{"formula": "cubic In2O3", "case": "substitutional Cr on the In site (CrIn), charge +2, spin 1/2, on the In site with 6 O at a mean 2.19 Å, about C2 symmetry, nucleus: In with 6 O at 2.10 to 2.47 Å, 3.46 Å from the atom with the most spin, mean of 2 alike", "xc": "PBEsol on HSE06 geometries", "quadrupole coupling eQVzz/h of ¹¹⁵In [MHz]": -105, "net spin on the atom (in its Voronoi cell) [electrons]": 0.001}
{"formula": "polar orthorhombic HfO2", "sg": "No. 29", "case": "substitutional In on the Hf site (InHf), charge +1, spin 1, about C1 symmetry, nucleus: In with 7 O at 2.06 to 2.44 Å, part of the defect, 2.33 Å from the atom with the most spin", "xc": "PBEsol on HSE06 geometries", "remark": "a lower, rearranged state exists; the electron may be partly the host's own", "quadrupole coupling eQVzz/h of ¹¹⁵In [MHz]": -158, "net spin on the atom (in its Voronoi cell) [electrons]": 0.001}